First-principles data

Task: estimate the DFT (PBEsol) result for a (001)-cut slab of In (about 9 Å thick, with Ga for the outermost In).
Answer: average nearest-neighbor distance 2.975 Å, distance between the outermost atomic planes 5.408 Å and distance from a substituted site to the nearest host atom in the film 2.975 Å

Task: estimate the DFT (PBEsol) result for the (110) surface of MnAu4 in I4/m (9.1 Å film).
Answer: average nearest-neighbor distance 2.741 Å, vertical distance between the film's topmost and bottommost nuclei 7.890 Å and shortest nearest-neighbor distance 2.690 Å